Task: estimate the r2SCAN shifted to the HSE06 gap with spin–orbit coupling result for Fr2NaYF6 (francium sodium yttrium fluoride) in Fm-3m.
Answer: static refractive index n(0) 1.55, optical permittivity ε_opt 2.39, n(589 nm) 1.56, Abbe number 79, energy at which direct absorption first reaches 1 per micrometre 8.23 eV and calculated E_onset − Eg 0.00 eV